Computed values

Task: estimate the PET-OMAD-S (machine-learned potential) result for AuPd2In (I4/mmm, #139).
Answer: lowest optical phonon at the zone centre (negative if imaginary) 120.3 cm⁻¹

Q: What does GGA-PBEsol give for ordered CuGaSe1.5S0.5 (C2, #5) (at 2 GPa)?
A: The lowest optical phonon at the zone centre (negative if imaginary) is 62.09 cm⁻¹.

Task: estimate the r2SCAN+rVV10 result for Li2MoBr6 (R-3, #148).
Answer: lowest optical phonon at the zone centre (negative if imaginary) 63.61 cm⁻¹

Task: estimate the Stillinger-Weber (force field) result for ordered Cd0.6Hg0.4S0.8Te0.2 (Imm2, #44) (-1.5% isotropic strain within the (100) plane).
Answer: lowest optical phonon at the zone centre (negative if imaginary) 45.03 cm⁻¹

Task: estimate the GGA-PBEsol result for SrNiBr6 (R-3m, #166).
Answer: lowest optical phonon at the zone centre (negative if imaginary) -37.87 cm⁻¹

Task: estimate the PET-OMAD-S (machine-learned potential) result for Mg6ZnGa (Pm-3, #200).
Answer: lowest optical phonon at the zone centre (negative if imaginary) 79.66 cm⁻¹

Task: estimate the EAM (force field) result for D022 TaPd3 (uniaxially strained by +3.6% along [100]).
Answer: lowest optical phonon at the zone centre (negative if imaginary) 83.91 cm⁻¹

Task: estimate the PET-MAD-S 1.6 (machine-learned potential) result for ZrTa2Pd3Zn6 (Imm2, #44).
Answer: lowest optical phonon at the zone centre (negative if imaginary) 28.42 cm⁻¹

Q: What does HSE06+D3(BJ) give for Hf3Zr2S6Se4 (P3m1) (at 1 GPa)?
A: The lowest optical phonon at the zone centre (negative if imaginary) is 18.67 cm⁻¹.

Task: estimate the GGA-PBEsol result for Au3VSe4 (P-43m) (-0.75% biaxial strain in the (110) plane).
Answer: lowest optical phonon at the zone centre (negative if imaginary) 31.26 cm⁻¹

Q: What does r2SCAN meta-GGA give for Na2SnCd2Te4 (C2/m)?
A: The lowest optical phonon at the zone centre (negative if imaginary) is -44.29 cm⁻¹, the mean electronic relative permittivity is 8.198 and the long-wavelength refractive index (mean over directions) is 2.863.

Task: estimate the PET-OMat-S (machine-learned potential) result for trirutile MgBi2O6 ((001) biaxial strain, ε∥ = +1%, ε⊥ = 0).
Answer: lowest optical phonon at the zone centre (negative if imaginary) 38.26 cm⁻¹